DFT results

Fe2Rh5Ir2 intermetallic (P-1); r²SCAN; largest spin magnetic moment in an atom-centered sphere: 3.21 Bohr magnetons
Nb3Rh4Cu intermetallic (Pmma); r²SCAN; imaginary dielectric function ε2 (interband only) at 0.5 eV: 110; imaginary dielectric function ε2 (interband only) at 0.75 eV: 91; imaginary dielectric function ε2 (interband only) at 1 eV: 61; imaginary dielectric function ε2 (interband only) at 1.25 eV: 46; imaginary dielectric function ε2 (interband only) at 1.5 eV: 35; imaginary dielectric function ε2 (interband only) at 2 eV: 33
LaPdPt2 intermetallic (R-3m); r²SCAN; unscreened Drude plasma energy: 2.96 eV; minimum unscreened plasma energy over polarizations: 2.31 eV; lowest plasmon energy: 10.29 eV; plasmonic quality factor −ε1/ε2 at 633 nm: 0.13; solar absorptance at zero transmittance: 42 %; visible light transmittance of a 10 nm film: 21 %
Ag2BAsS4 (Pmn21); r²SCAN; E(VB) − E(VB−1): 0.00 eV
RbCa2ReN4 (rubidium calcium rhenium nitride) (Pmn21); r²SCAN; E(VB) − E(VB−1): 0.00 eV
BaPtAuZn2 intermetallic (I4mm); r²SCAN; imaginary dielectric function ε2 (interband only) at 3 eV: 9.4; imaginary dielectric function ε2 (interband only) at 5 eV: 4.1
Ca3La2O12Sb2Sr (P1); r²SCAN; elastic stiffness constant C44: 72.7 GPa; elastic stiffness constant C55: 62.8 GPa; elastic stiffness constant C66: 70.6 GPa; elastic stiffness constant C14: 1.5 GPa; elastic stiffness constant C15: -1.1 GPa; elastic stiffness constant C16: 4.4 GPa
VMo2Al (Ama2); r²SCAN; real part of the dielectric function at 633 nm: 5.2; imaginary permittivity ε″ at 633 nm: 30
WPd6Al (P4/mmm); r2SCAN+SOC; orbital magnetic moment of tungsten with spins along c: -0.064 Bohr magnetons; tungsten orbital moment m_orb for S ∥ a: -0.104 Bohr magnetons
BiCuGe2S6 (C2/c); r²SCAN; electron effective mass mn* (density of states): 0.80 m0; NC (300 K): 1.8e+19 cm^-3; energy separation between the two lowest conduction bands: 0.53 eV; hole effective mass: 1.1 m0; hole DOS effective mass: 1.2 m0; effective density of states for holes at T = 300 K: 3.3e+19 cm^-3
CaTa2Al4 intermetallic (I4/mmm); r²SCAN; ratio of absorption cross-section to particle volume for a small sphere suspended in water at wavelengths of 400 to 700 nm: 16 μm²/μm³; ratio of absorption cross-section to particle volume for a small sphere suspended in water at wavelengths of 700 to 1350 nm: 6.3 μm²/μm³
Pa2ZnAl3 intermetallic (P63/mmc); r²SCAN; Al 3p electron count per atom (filled states): 2.0; Al 3p-band center vs. EF (occupied states): -3.15 eV
PtZn2Al (P63/mmc); r²SCAN; computed band gap Eg: 0.00 eV
Sc5Ga4 intermetallic (C2/m); r²SCAN; mean Bader charge on scandium atoms: 1.42 e; mean Bader charge on gallium atoms: -1.77 e
SrCd11 intermetallic (I41/amd); r²SCAN; elastic stiffness constant C11: 92.3 GPa; elastic stiffness constant C12: 36.9 GPa; elastic stiffness constant C13: 34.7 GPa; elastic stiffness constant C33: 96.7 GPa; elastic stiffness constant C44: 27.4 GPa; elastic stiffness constant C66: 19.3 GPa
Sr2MgBiSb (strontium magnesium bismuth antimonide) (Cmc21); r2SCAN+rVV10; elastic stiffness constant C11: 79.5 GPa; elastic stiffness constant C12: 26.0 GPa; elastic stiffness constant C13: 23.8 GPa; elastic stiffness constant C22: 59.7 GPa; elastic stiffness constant C23: 22.6 GPa; elastic stiffness constant C33: 32.6 GPa
V3Ni4P4 (Pm); r²SCAN; Ni–P nearest-neighbor distance: 2.19 angstrom; V–P nearest-neighbor distance: 2.34 angstrom
C14H13BN6ORuS (P-1); r2SCAN+rVV10; volume: 10.7 Å3/atom
Pt4Ga3Al (R3); r²SCAN; incompressibility: 197 GPa
ScIrPdZn (F-43m); r²SCAN; Drude plasma frequency: 4.16 eV; square root of the mean-square Fermi velocity: 6.34 ×10⁵ m/s; ρ0 × λ: 18.9 ×10⁻¹⁶ Ω m²
C4H14CoN2O6P2 (C2/c); r2SCAN+rVV10; net magnetization: 0.00 μB/atom
CoV4S8 (P63/mmc); r²SCAN; formation enthalpy: -1.02 eV/atom
BaSeTe (Cc); HSE06; computed band gap Eg: 1.26 eV
TiFePd6 intermetallic (P4/mmm); r²SCAN; Fe–Pd nearest-neighbor distance: 2.74 angstrom; first-neighbor distance r(Pd–Pd): 2.74 angstrom; Ti–Pd nearest-neighbor distance: 2.74 angstrom
Pt3Cu8 intermetallic (C2/m); r²SCAN; formation enthalpy: -0.15 eV/atom
As4GeZn2 (Pnma); r²SCAN; electron effective mass along the b axis: 0.21 m0; me* along a: 0.23 m0; electron effective mass along the c axis: 0.60 m0
ZrTiN (C2/m); r²SCAN; formation enthalpy: -1.36 eV/atom
LaFe2Ga2C (lanthanum iron gallium carbide) (P4/mmm); r²SCAN; elastic stiffness constant C11: 223 GPa; elastic stiffness constant C12: 73.9 GPa; elastic stiffness constant C13: 66.5 GPa; elastic stiffness constant C33: 194 GPa; elastic stiffness constant C44: 88.8 GPa; elastic stiffness constant C66: 83.7 GPa
Mo2Ni3Ir4 intermetallic (C2/m); r²SCAN; saturation magnetization: 0.046 T; P(EF): -8 %
BaMgSn3 (I4mm); r²SCAN; Fermi-level DOS projected onto Ba 5d orbitals (per eV per Ba atom): 0.25; Fermi-level DOS projected onto Sn 5s orbitals (per eV per Sn atom): 0.061; Fermi-level DOS projected onto Sn 5p orbitals (per eV per Sn atom): 0.43
KIn2PuBr6 (potassium indium plutonium bromide) (R3); r2SCAN+U; K 3p electron count per atom (filled states): 6.0; band center ε_3p − E_VBM of occupied K states: -12.99 eV; In 5s electron count per atom (filled states): 1.9; band center ε_5s − E_VBM of occupied In states: -2.26 eV; In 5p electron count per atom (filled states): 0.7; Pu 6d electron count per atom (filled states): 1.8
Br5Te4U (P-1); r2SCAN+rVV10; ΔE to next VB (same spin): 0.00 eV